{"formula": "Rb2AuBr5", "sg": "I4mm", "xc": "r2SCAN+rVV10 shifted to the HSE06 gap", "refractive index at long wavelengths": 2.55, "electronic permittivity": 6.52, "birefringence at long wavelengths": 1.021, "birefringence at 589 nm": 0.573, "onset of direct absorption at 1 per μm [eV]": 1.53, "calculated onset above band gap [eV]": 0.03}
{"formula": "CuZrS3", "sg": "P21/m, monoclinic", "xc": "r2SCAN shifted to the HSE06 gap", "refractive index at long wavelengths": 3.84, "electronic permittivity": 14.8, "refractive index at 589 nm": 3.03, "birefringence at long wavelengths": 0.760, "birefringence at 589 nm": 1.038, "onset of direct absorption at 1 per μm [eV]": 1.11}
{"formula": "C34H30N4S2", "sg": "P-1, triclinic", "xc": "r2SCAN+rVV10 shifted to the HSE06 gap", "refractive index at long wavelengths": 2.04, "electronic permittivity": 4.15, "refractive index at 589 nm": 2.41, "birefringence at long wavelengths": 0.662, "birefringence at 589 nm": 1.422, "onset of direct absorption at 1 per μm [eV]": 1.31}
{"formula": "C26H36CoN2O14", "sg": "P-1, triclinic", "xc": "r2SCAN+rVV10 shifted to the HSE06 gap", "refractive index at long wavelengths": 1.64, "electronic permittivity": 2.70, "refractive index at 589 nm": 1.66, "birefringence at long wavelengths": 0.287, "birefringence at 589 nm": 0.309, "Abbe number": 45}